Calculated properties

At the r2SCAN+U level, CdNiRhF6 (P-31c) shows a number of electrons in occupied 2p states per F atom of 5.7 and a DOS-weighted average of E − E_VBM over occupied F 2p states of -5.57 eV.
According to r2SCAN meta-GGA, NbW5 (Cmmm) has a number of electrons in occupied 4d states per Nb atom of 4.3, an occupied Nb 4d band center relative to the Fermi level of -2.62 eV, a number of electrons in occupied 5d states per W atom of 4.9 and an occupied W 5d band center relative to the Fermi level of -2.87 eV.
At the r2SCAN+rVV10 level, Fr2Pu3S6 (C2/m) shows a number of electrons in occupied 6d states per Pu atom of 2.1, a number of electrons in occupied 5f states per Pu atom of 5.2, an occupied Pu 5f band center relative to the Fermi level of -1.15 eV, a number of electrons in occupied 3p states per S atom of 4.6 and an occupied S 3p band center relative to the Fermi level of -2.71 eV.
At the r2SCAN+rVV10 level, NaBiSnCl6 (P-31c) shows a number of electrons in occupied 3p states per Cl atom of 5.5 and a DOS-weighted average of E − E_VBM over occupied Cl 3p states of -2.72 eV.
At the r2SCAN meta-GGA level, La2Cu3InGe4 (P-4m2) shows a number of electrons in occupied 5d states per La atom of 2.2, an occupied La 5d band center relative to the Fermi level of -3.03 eV, a number of electrons in occupied 4f states per La atom of 0.2, an occupied La 4f band center relative to the Fermi level of -1.88 eV, a number of electrons in occupied 3d states per Cu atom of 9.7 and an occupied Cu 3d band center relative to the Fermi level of -3.59 eV.
At the r2SCAN meta-GGA level, Ca2Sc2Sn2O (I4/mmm) shows a number of electrons in occupied 3d states per Sc atom of 1.7, an occupied Sc 3d band center relative to the Fermi level of -2.72 eV, a number of electrons in occupied 5s states per Sn atom of 1.6, an occupied Sn 5s band center relative to the Fermi level of -7.43 eV, a number of electrons in occupied 5p states per Sn atom of 3.9 and an occupied Sn 5p band center relative to the Fermi level of -1.86 eV.
At the r2SCAN+rVV10 level, C22H18Cl2N2Pd (P-1) shows a number of electrons in occupied 2p states per N atom of 3.5, a DOS-weighted average of E − E_VBM over occupied N 2p states of -5.44 eV, a number of electrons in occupied 1s states per H atom of 0.7, a DOS-weighted average of E − E_VBM over occupied H 1s states of -5.89 eV, a number of electrons in occupied 4d states per Pd atom of 8.7 and a DOS-weighted average of E − E_VBM over occupied Pd 4d states of -1.59 eV.
According to r2SCAN meta-GGA, MgGa6Sn2 (C2/m) has a number of electrons in occupied 5p states per Sn atom of 2.5 and an occupied Sn 5p band center relative to the Fermi level of -3.09 eV.